DFT results

ωB97M-V/SMD//B3LYP-D4 gives the aqueous cleavage of the Ge-O bond of GeCl(OH)2-OGeH3 (a cluster model of GeO2) by H3PO4 (3 further explicit waters, etchant at 1 mol/L, associative path) (remark: this method missed its lab check) a product complex (PC) electronic energy relative to infinitely separated reactants of -45.9 kJ mol⁻¹.

DFT-HSE06 predicts that an Ir_Al center in ordered Ga₀.₅Al₀.₅Sb (P4̄m2) (chemically ordered alloy) has a distance between Ir and its nearest neighbor Sb in the -2 charge state of 2.55 angstrom and a distance of the Ir atom from the lattice site, charge -2 of 0.17 angstrom.

DFT-HSE06 gives zinc substituting for hafnium near the interface of amorphous HfO₂ on amorphous InGaZn₄O₇ (z = 1.1 Å into a-HfO₂ (z = 0 at interface 2), bonding neighbors: 6 O) (remark: one site in one model; a metastable level; not converged with the cell's size; this method missed its lab check) a thermodynamic transition level ε(-1/-2) relative to the valence band maximum of amorphous InGaZn₄O₇ of 1.22 eV, a CTL (-1/-2) depth below the a-InGaZn₄O₇ CBM of 1.26 eV, a thermodynamic transition level ε(-1/-2) relative to the valence band maximum of amorphous HfO₂ of 1.20 eV and a CTL (-1/-2) depth below the a-HfO₂ CBM of 4.35 eV.

RPBE//rev-vdW-DF2 gives the reaction NH3* + O* → NH2* + OH* on Al-terminated D023-ZrAl3(110) (remark: not checked against measurements) a reaction energy for separately adsorbed reactants and products of -0.44 eV.

DFT-r2SCAN predicts that interstitial H near the HfSiO₄/Si(001) interface (0.1 Å into the amorphous HfSiO4 from interface 2, the lower (001) face of Si against HfSiO4, bonded to 2 Si at charge +1, bonded to 1 Si at charge -1, Fermi level at the VBM of Si, against H2 molecules) (remark: one site in one model; not checked against measurements) has an E^f (q = +1) of 0.42 eV, an E^f (q = 0) of 0.91 eV and an E^f (q = -1) of 1.37 eV.

RPBE on r2SCAN+rVV10 geometries predicts that isolated Re atom on substrate-free 1H-MoSe₂ single layer with a through-thickness Se divacancy, one Se atom missing from each face at the same lateral site (remark: the same calculation in r2SCAN+rVV10 missed its lab check) has an Eb at the lowest-energy site, relative to the free atom (positive = bound) of 4.00 eV, a transition-state energy relative to the isolated atom, for passage through the sheet of -2.61 eV, a ΔE_min (ref. adatom on pristine sheet) of -3.43 eV and an energy at the through-sheet saddle point with respect to an adatom on the defect-free sheet of -2.04 eV.

PBEsol ΔSCF on r2SCAN+rVV10 geometries predicts that a C atom (in C4H10AlO; bonded to 3 H and C; one of 2 alike) of the adsorbed product of the step AlMe2(OiPr) → AlMe(OiPr)* + Me* on bare Ge(100) slab with p(2×2) dimer buckling (surface coverage 0.78 nm⁻²) (remark: its lab check passed, but had no case like this; the product may have lower forms) has a binding energy Eb of the carbon 1s level with respect to the vacuum level of the surface without adsorbates (calibrated to one measured line) of 289.87 eV.

r2SCAN ΔSCF predicts that a Ga atom (neighbours O at 1.84, 1.86, 1.87 and 1.94 Å; H at 1.89 Å; nearest metal In at 3.02 Å; 1.89 Å from the defect) at interstitial H (charge -1; as H on metal; nearest metals Ga at 1.9 Å, Ga at 2.0 Å, In at 2.0 Å, Zn at 2.6 Å and In at 3.3 Å) in amorphous InGaZnO_x (In/Ga/Zn molar ratio 2/3/1) (remark: not checked against measurements; a learned potential made the glass; usually not the lowest form at this charge; without the cell's charged background, about 0.2 eV higher per unit of positive charge) has a XPS chemical shift ΔEb of the Ga 2p level relative to its mean in the defect-free film of 0.02 eV.

r2SCAN molecular dynamics predicts that the Se primary knock-on atom (PKA) in tungsten(IV) selenide (2H polytype, coordinated by 3 W, 150-atom supercell, T = 0 K, r2SCAN+rVV10 lattice parameters, recoil direction about 3° from [0001̄] and 128° from the direction to a bonded neighbor, impact parameter 0.2 Å with the W atom 4.9 Å ahead, single trajectory at a recoil energy of 46.9 eV) has a time to peak potential energy of 128.7 fs, a displacement of the primary knock-on atom from its lattice site at maximum potential energy of 1.80 angstrom, a minimum Se–Se distance reached in the cell of 1.91 angstrom, a minimum Se–W distance reached in the cell of 1.61 angstrom and a minimum W–W distance reached in the cell of 2.70 angstrom.

r2SCAN molecular dynamics predicts that one impact of a neutral 50 eV Ar atom on Mo(110), with half a layer of O in threefold hollows (2×1) (incident at 75° from the normal, on a line that passes 1.77 Å from O 1.1 Å above the top and 0.94 Å from O 1.1 Å above the top, slab at 0 K, depths below the host's highest atom, negative above it) (remark: one trajectory, not a mean) has a ΔE_pot at 153.8 fs of 3.46 eV and a ΔE_pot at 196.4 fs of 2.21 eV.

RPBE on r2SCAN geometries gives a Li_Sc center in AlSc (Pm3̄m) (remark: not checked against measurements) a dissolution energy of Li with elemental bulk Li and Sc as reference states of 0.44 eV.

DFT-r2SCAN predicts that a Ga_Zr center in monoclinic zirconium(IV) oxide (spin magnetic moments of 2 and 1 μB in charge states +1 and 0, respectively, metastable in charge state +1) (remark: the same atoms are lower as another defect; one charge would lose its carrier to a band; the host itself traps this carrier about as well; this method missed its lab check) has a (+1/0) level relative to the valence band maximum of -0.07 eV and a (+1/0) level's depth below the conduction band minimum of 4.22 eV.